half-Heusler niobium iron antimonide; revPBE+D3; aggregate shear modulus: 92.8 GPa; E (polycrystalline average): 239 GPa; Poisson's ratio (polycrystalline average): 0.287; elastic stiffness coefficient c11: 352 GPa; elastic stiffness coefficient c12: 104 GPa; elastic stiffness coefficient c13: 104 GPa
kagome Bi₅Ti₃Cs; MS2; aggregate shear modulus: 16.2 GPa; E (polycrystalline average): 40.2 GPa; Poisson's ratio (polycrystalline average): 0.240; elastic stiffness coefficient c11: 90.8 GPa; elastic stiffness coefficient c12: 35.3 GPa; elastic stiffness coefficient c13: 10.9 GPa